Calculated properties

Formula; Symmetry; Functional; Reflectivity for light of wavelength 450 nm [%]; Reflectivity for light of wavelength 550 nm [%]; Reflectivity for light of wavelength 633 nm [%]; Reflectivity for light of wavelength 650 nm [%]
hexagonal Co7Pd; P-6m2, hexagonal; r²SCAN; 69; 69; 68; 67
cubic AgAuMgY; F-43m, cubic; r²SCAN; 33; 54; 74; 75
tetragonal CaPt2Sn2; P4/nmm, tetragonal; r²SCAN; 47; 64; 66; 67
orthorhombic In3La2Si; Pmm2, orthorhombic; r²SCAN; 46; 44; 52; 54